{"formula": "unpassivated θ-TaN(0001), Ta-terminated", "case": "ordered monolayer of the phosphonic acid C18H39O3P (R-PO(OH)2 → RPO3H* + ½ H2, R = octadecyl), grafting density 3.36 molecules/nm², 1 per simulation cell", "xc": "BEEF-vdW on rev-vdW-DF2 geometries", "remark": "not checked against measurements", "WF of the uncoated surface [eV]": 5.25}